Computed values

When the interface of AlxGa1−xN (x = 0.4375) with AlN, pseudomorphic on GaN(0001) is calculated with HSE06 with spin–orbit coupling, the conduction band offset ΔEc (positive if lower in Al0.4375Ga0.5625N) is 0.864 eV, the calculated band gap of Al0.4375Ga0.5625N is 4.00 eV and the calculated band gap of AlN is 5.08 eV.
We ran HSE06 with spin–orbit coupling on the interface of InAs1−xPx (x = 0.375) with In0.875Ga0.125As0.3125P0.6875, pseudomorphic on InP(110) and found that its conduction band offset ΔEc (positive if lower in InAs0.625P0.375) is 0.100 eV, its valence band offset ΔEv (positive if lower in In0.875Ga0.125As0.3125P0.6875) is 0.241 eV, its calculated band gap of InAs0.625P0.375 is 0.726 eV and its calculated band gap of In0.875Ga0.125As0.3125P0.6875 is 1.07 eV.
When the interface of InxAl1−xN (x = 0.1875) with GaN, pseudomorphic on GaN(10−10) is calculated with HSE06 with spin–orbit coupling, the conduction band offset ΔEc (positive if lower in In0.1875Al0.8125N) is -0.217 eV, the calculated band gap of In0.1875Al0.8125N is 3.59 eV and the calculated band gap of GaN is 3.22 eV.
When In0.3125Ga0.6875As/GaAs0.125P0.875 on GaAs(001) is calculated with HSE06 with spin–orbit coupling, the conduction band offset ΔEc (positive if lower in In0.3125Ga0.6875As) is 0.370 eV, the valence band offset ΔEv (positive if lower in GaAs0.125P0.875) is 0.367 eV, the calculated band gap of In0.3125Ga0.6875As is 0.878 eV and the calculated band gap of GaAs0.125P0.875 is 1.61 eV.
We ran a dielectric-dependent hybrid with spin–orbit coupling on β-AlIn0.5Ga0.5O3/β-In0.25Ga1.75O3 on β-In0.25Ga1.75O3(010) and found that its conduction band offset ΔEc (positive if lower in β-AlIn0.5Ga0.5O3) is -0.312 eV, its calculated band gap of β-AlIn0.5Ga0.5O3 is 5.09 eV and its calculated band gap of β-In0.25Ga1.75O3 is 4.75 eV.
When the interface of InxGa1−xP (x = 0.75) with InxAl1−xAs (x = 0.625), pseudomorphic on InP(001) is calculated with HSE06 with spin–orbit coupling, the conduction band offset ΔEc (positive if lower in In0.75Ga0.25P) is 0.00500 eV, the valence band offset ΔEv (positive if lower in In0.625Al0.375As) is -0.194 eV, the calculated band gap of In0.75Ga0.25P is 1.34 eV and the calculated band gap of In0.625Al0.375As is 1.15 eV.
We ran HSE06 with spin–orbit coupling on the interface of GaAs1−xPx (x = 0.5625) with In0.125Al0.0625Ga0.8125As, pseudomorphic on GaAs(001) and found that its conduction band offset ΔEc (positive if lower in GaAs0.4375P0.5625) is -0.337 eV, its valence band offset ΔEv (positive if lower in In0.125Al0.0625Ga0.8125As) is -0.186 eV, its calculated band gap of GaAs0.4375P0.5625 is 1.71 eV and its calculated band gap of In0.125Al0.0625Ga0.8125As is 1.19 eV.
When the interface of InxGa1−xP (x = 0.6875) with In0.4375Al0.4375Ga0.125As0.5P0.5, pseudomorphic on In0.6875Ga0.3125P(110) is calculated with HSE06 with spin–orbit coupling, the conduction band offset ΔEc (positive if lower in In0.6875Ga0.3125P) is 0.292 eV, the valence band offset ΔEv (positive if lower in In0.4375Al0.4375Ga0.125As0.5P0.5) is -0.0138 eV, the calculated band gap of In0.6875Ga0.3125P is 1.64 eV and the calculated band gap of In0.4375Al0.4375Ga0.125As0.5P0.5 is 1.91 eV.
When the interface of In0.1875Al0.8125As0.8125Sb0.1875 with AlxGa1−xAs (x = 0.25), pseudomorphic on GaAs(001) is calculated with HSE06 with spin–orbit coupling, the conduction band offset ΔEc (positive if lower in In0.1875Al0.8125As0.8125Sb0.1875) is 0.109 eV, the valence band offset ΔEv (positive if lower in Al0.25Ga0.75As) is 0.0789 eV, the calculated band gap of In0.1875Al0.8125As0.8125Sb0.1875 is 1.44 eV and the calculated band gap of Al0.25Ga0.75As is 1.62 eV.
We ran HSE06 with spin–orbit coupling on the interface of In0.1875Al0.4375Ga0.375As with In0.125Al0.1875Ga0.6875As0.8125P0.1875, pseudomorphic on In0.375Al0.625As(001) and found that its conduction band offset ΔEc (positive if lower in In0.1875Al0.4375Ga0.375As) is -0.109 eV, its valence band offset ΔEv (positive if lower in In0.125Al0.1875Ga0.6875As0.8125P0.1875) is -0.138 eV, its calculated band gap of In0.1875Al0.4375Ga0.375As is 1.44 eV and its calculated band gap of In0.125Al0.1875Ga0.6875As0.8125P0.1875 is 1.20 eV.
We ran HSE06 with spin–orbit coupling on the interface of AlxGa1−xN (x = 0.1875) with AlxGa1−xN (x = 0.75), pseudomorphic on Al0.1875Ga0.8125N(0001) and found that its conduction band offset ΔEc (positive if lower in Al0.1875Ga0.8125N) is 0.697 eV, its calculated band gap of Al0.1875Ga0.8125N is 3.60 eV and its calculated band gap of Al0.75Ga0.25N is 4.64 eV.
We ran HSE06 with spin–orbit coupling on the interface of InxGa1−xN (x = 0.1875) with AlxGa1−xN (x = 0.375), pseudomorphic on GaN(0001) and found that its conduction band offset ΔEc (positive if lower in In0.1875Ga0.8125N) is 0.946 eV, its calculated band gap of In0.1875Ga0.8125N is 2.39 eV and its calculated band gap of Al0.375Ga0.625N is 3.88 eV.
We ran HSE06 with spin–orbit coupling on the interface of MgSe1−xTex (x = 0.0625) with Hg0.125Cd0.875S0.6875Se0.3125, pseudomorphic on InP(001) and found that its conduction band offset ΔEc (positive if lower in MgSe0.9375Te0.0625) is -1.40 eV, its valence band offset ΔEv (positive if lower in Hg0.125Cd0.875S0.6875Se0.3125) is -0.252 eV, its calculated band gap of MgSe0.9375Te0.0625 is 3.18 eV and its calculated band gap of Hg0.125Cd0.875S0.6875Se0.3125 is 1.54 eV.
We ran HSE06 with spin–orbit coupling on the interface of ZnxCd1−xSe (x = 0.375) with Zn0.5625Cd0.0625Mg0.375S0.625Se0.1875Te0.1875, pseudomorphic on InP(001) and found that its conduction band offset ΔEc (positive if lower in Zn0.375Cd0.625Se) is 0.823 eV, its valence band offset ΔEv (positive if lower in Zn0.5625Cd0.0625Mg0.375S0.625Se0.1875Te0.1875) is 0.0747 eV, its calculated band gap of Zn0.375Cd0.625Se is 1.62 eV and its calculated band gap of Zn0.5625Cd0.0625Mg0.375S0.625Se0.1875Te0.1875 is 2.52 eV.
We ran a dielectric-dependent hybrid with spin–orbit coupling on the interface of β-(AlxIn1−x)2O3 (x = 0.75) with β-(AlxGa1−x)2O3 (x = 0.25), pseudomorphic on β-Al1.5In0.5O3(−201) and found that its conduction band offset ΔEc (positive if lower in β-Al1.5In0.5O3) is -0.667 eV, its calculated band gap of β-Al1.5In0.5O3 is 6.11 eV and its calculated band gap of β-Al0.5Ga1.5O3 is 5.36 eV.
When the interface of InxGa1−xP (x = 0.5) with In0.125Al0.375Ga0.5P, pseudomorphic on GaAs0.3125P0.6875(001) is calculated with HSE06 with spin–orbit coupling, the conduction band offset ΔEc (positive if lower in In0.5Ga0.5P) is -0.148 eV, the valence band offset ΔEv (positive if lower in In0.125Al0.375Ga0.5P) is 0.319 eV, the calculated band gap of In0.5Ga0.5P is 2.02 eV and the calculated band gap of In0.125Al0.375Ga0.5P is 2.19 eV.